First-principles data

At the PET-MAD-S 1.6 (machine-learned potential) level, HfBi2 (P4/nmm) shows a formation energy of -0.08 eV/atom. At the DFT-r2SCAN level, ordered Ga0.5Al0.25In0.25O (R-3m, #166) (m/n superlattice, m = 1, n = 1) shows a formation energy of -1.80 eV/atom. At the r2SCAN+D3(BJ) level, ZrSnSSe3 (Cm, #8) shows a formation energy of -0.99 eV/atom. According to DFT (LDA), Hf2OsIn3 (P63/mmc, #194) (remark: doubtful: it includes the strain energy of another functional's geometry) has a formation energy of 0.03 eV/atom.